With r²SCAN with half a core hole, we obtain for an O atom (neighbours Ga at 1.85 Å (which has 4 O), Zn at 2.01 Å (4 O), Ga at 2.09 Å (5 O), Zn at 2.21 Å (5 O); 3.75 Å from the defect) at an O vacancy (charge 0; the missing O was bonded to 2 In and 1 Zn; nearest metals In at 1.8 Å, In at 1.8 Å, Zn at 2.9 Å, Zn at 3.4 Å and Ga at 3.6 Å) in am-InGaZnO₄ (remark: such values missed their lab check; a learned potential made the glass) an O K-edge XANES onset shift (same atom, with defect minus without) of 0.44 eV and a change in oxygen K-edge X-ray absorption centroid energy from that of the same atom without the defect of 0.16 eV.